Simulation summary

- GeYZn in #194: DFT (r2SCAN) compression modulus 85 GPa
- LaAuTl2 in Cmcm: r2SCAN+rVV10 compression modulus 71 GPa
- IrO4Ti in #65: DFT (r2SCAN) compression modulus 264 GPa
- In3Li3Ni2 in #160: DFT (r2SCAN) compression modulus 73 GPa
- HfAsTe in Immm: DFT (r2SCAN) compression modulus 85 GPa
- Ta2V3C4 in C2/m: DFT (LDA) compression modulus 286 GPa
- CsCl-type TlI in Pm-3m: r2SCAN+rVV10 compression modulus 23 GPa [experiment: TlI (Cmcm): bulk modulus = 17.1 GPa]
- Nb14S5 in #62: DFT (PBEsol) compression modulus 205 GPa
- ErO(NO3) in Aem2: r2SCAN+rVV10 compression modulus 50 GPa
- Ti6ON2 in Pnnm: r2SCAN+rVV10 compression modulus 209 GPa
- CaI12Mn5 in #12: r2SCAN+U+rVV10 compression modulus 18 GPa
- Ni6Sc3Zn2 in #229: r2SCAN+rVV10 compression modulus 129 GPa
- K3Rb3S4Se2 in #189: r2SCAN+rVV10 compression modulus 20 GPa
- Ag2PtF6 in R-3: r2SCAN+D4 compression modulus 39 GPa
- cubic perovskite strontium tin oxide: r2SCAN+rVV10 compression modulus 171 GPa
- HfTa3C2 in P-3m1: DFT (LDA) compression modulus 239 GPa